Compound	Symmetry	Case	Method	Result	expt.
garnet Li₃Lu₃Te₂O₁₂	-	-	r²SCAN	formation enthalpy -2.53 eV atom⁻¹	-
lead tungsten oxide (PbWO₄)	I4₁/amd	-	HSE	calculated smallest direct band-gap energy Eg,dir 4.78 eV	PbWO4 (scheelite, I41/a): band gap = 3.9 eV
SnGeSi₂	I2₁2₁2₁	(001) surface	r²SCAN	surface energy per unit area 1.10 J/m2	-
Ca₆CBi₂	Fm3̄m	temperature: 300	derived from AMSET without the carriers' screening of phonons (r2SCAN's bands fitted to HSE06's, with spin-orbit coupling), and from the phonons' Boltzmann equation (r2SCAN)	figure of merit zT at 900 K and optimal electron doping, with κl scaled from its 300 K value 1.08	-
LiAlP₂S₆	R3	(0001) surface	r2SCAN+rVV10	surface energy per unit area 0.13 J/m2	-
intermetallic HgCdZn	P3m1	-	r2SCAN+rVV10	magnetization M 0.00 μB per atom	-
ZnCN2	R-3m	-	r2SCAN+D4	crystal density 4.17 g/cc; decomposition energy ΔEd (compound minus competing phases) 37 meV per atom	-
Zn₂SnSiAs₄	I4̄	-	r²SCAN	volume 23.3 A^3/atom	-
Si2As2Te5	P-3m1	-	r2SCAN+D4	mean interband contribution to Im ε between 800 and 2500 nm 93.9	-
GeSiAs₂	R3m	-	r2SCAN+rVV10	volume 23.5 A^3/atom	-
potassium gold hydride (KAuH₃)	I4/mmm	-	QSGW with the vertex	quasiparticle band gap from QSGW including vertex corrections 2.86 eV; lowest direct QP bandgap (QSGW incl. vertex correction) 2.91 eV	-
Li₂NiGeO₄	C2/m	-	HSE	calculated smallest direct band-gap energy Eg,dir 4.79 eV; crystal density 5.01 g/cc; decomposition energy ΔEd (compound minus competing phases) 25 meV per atom	-
(NO)(PF6)	P-1	-	HSE	calculated bandgap 4.83 eV	-
indium tin selenide (InSnSe₃)	R3̄	-	r2SCAN+rVV10	modulus of rigidity 16 GPa; Young modulus 41 GPa	-
lithium palladium chromium oxide (LiPdCrO₄)	P2/m	-	r2SCAN+U	crystal density 5.17 g/cc; decomposition energy ΔEd (compound minus competing phases) 71 meV per atom	-
intermetallic Cu₉Zn₇Ga₂	P3̄1m	-	r2SCAN, from the optical spectrum	ωp,intra 8.61 eV	-